- As3Ga6NP2 [Cm], neutral vacancy on the Ga sublattice (site 2 of 6), 36-atom cell, μ_i = μ_i(pure element): PET-OMAD-S (machine-learned potential) defect formation enthalpy ΔH_f 3.96 eV
- C3Hf4N [Pm-3m], neutral vacancy on the Hf sublattice (next to 4 C and 2 N), 32 atoms/cell: PW91 electronic density of states near the Fermi level (within about 0.4 eV) 0.182 states/eV per atom